Computed values

r²SCAN predicts that hafnium on the yttrium site in C-type yttrium oxide (+1 charge state, on the yttrium site with 6 oxygen neighbors between 2.25 and 2.33 Å) has a mean Bader charge per atom for 4 O atoms lying 2.1 Å from the defect center of -1.43 e, a mean Bader charge per atom for 2 O atoms lying 2.2 Å from the defect center of -1.44 e, a mean Bader charge per atom for 6 Y atoms lying 3.5 Å from the defect center of 2.20 e, a mean Bader charge per atom for 2 O atoms lying 4.0 Å from the defect center of -1.47 e and a net Bader charge of one yttrium atom located 4.0 Å from the centre of the defect of 2.21 e. r²SCAN gives nitrogen on the oxygen site complexed with silicon on the gallium site in InGaZnO₄ (IGZO) (No. 10) (Ga/Zn row ordering, q = 0, O site with Ga–O = 1.90 Å (×2) and Zn–O = 1.99–2.34 Å (×2)) a net Bader charge of one oxygen atom located 3.2 Å from the centre of the defect of -1.30 e, a net Bader charge of one oxygen atom located 3.3 Å from the centre of the defect of -1.28 e, a net Bader charge of one zinc atom located 3.4 Å from the centre of the defect of 1.34 e, a mean Bader charge per atom for 2 O atoms lying 3.4 Å from the defect center of -1.31 e, a net Bader charge of one oxygen atom located 3.6 Å from the centre of the defect of -1.31 e and a net Bader charge of one gallium atom located 4.0 Å from the centre of the defect of 1.93 e. r²SCAN predicts that carbon on the oxygen site complexed with hydrogen at an interstitial site in α-alumina (charge +3, atom: O with 1 C at 1.47 Å and 3 Al at 1.85 to 2.23 Å, 1.5 Å from the defect) has a net Bader charge on O in the ground state of -1.41 e and a Δq_Bader(O) relative to the pristine bulk of 0.26 e. r²SCAN on r²SCAN+rVV10 geometries gives a surface O atom (bonded to H and Si, and to Al of the adsorbate; level with the adsorbate-free surface's top heavy atom) beside the adsorbed product of the step O-AlCl2* + NH3 → O-AlCl(NH2)* + HCl (earlier: AlCl3 monomer binds at O-H and loses Cl as HCl) on α-cristobalite SiO₂(101) surface with 4.9 single silanol groups per nm² (adsorbate coverage of 0.61 per nm²) (remark: the product may have lower forms) a net Bader charge of the oxygen atom in the ground state of -1.51 e and a QTAIM charge of O in the presence of the core hole, including the hole's charge of -0.92 e.